* BN (F-43m, No. 216), Mg-for-B substitution next to a C-for-B substitution, q = -2: DFT (r2SCAN) (remark: such values missed their lab check) initial-state N 1s core-level binding energy shift relative to the pristine crystal for an atom 2.7 Å from the defect center -0.64 eV, initial-state N 1s core-level binding energy shift relative to the pristine crystal for an atom 2.9 Å from the defect center -2.53 eV, initial-state N 1s core-level binding energy shift relative to the pristine crystal for an atom 3.0 Å from the defect center -1.23 eV, initial-state N 1s core-level binding energy shift relative to the pristine crystal for an atom 3.5 Å from the defect center -1.08 eV, initial-state N 1s core-level binding energy shift relative to the pristine crystal for an atom 4.7 Å from the defect center -2.48 eV
* Si₂N₂O (Cmc2₁, No. 36), Sc-for-Si substitution, q = -1: DFT (r2SCAN) (remark: such values missed their lab check) initial-state N 1s core-level binding energy shift relative to the pristine crystal for an atom 3.7 Å from the defect center -0.65 eV